{"formula": "m-HfO2", "case": "vacancy–tin complex (V_O–Sn_Hf), O site, CN = 3 (Hf), d_avg = 2.08 Å, M = 1 μB (q = +1), 0 μB (q = 0)", "xc": "HISS", "remark": "one charge is never the lowest (negative U); such values missed their lab check", "spectral width of the emission at T = 0 K (e⁻ capture, initial q = +1) [eV]": 0.50}